Simulation summary

With rMS-RPBEl, we obtain for a Zn atom occupying a B lattice site in InAl2BP4 in Amm2 (substitution level 1/4) (remark: doubtful: it includes the strain energy of another functional's geometry) a substitutional energy of -1.21 eV.
Calculations on In3AlN2As2 in Cm with DFT (PBEsol) yield a density of states N(E) averaged over approximately E_F ± 0.4 eV of 0.164 states/eV per atom.